{"compound": "Hg3CdMgS5(11-20) surface", "space_group": "R3m", "system": "6.2-Å-thick slab", "method": "DFT-HSE06", "mean distance to the nearest neighbour [Å]": 2.458, "distance between the film's outermost nuclei [Å]": 4.464, "shortest distance between two atoms [Å]": 2.376}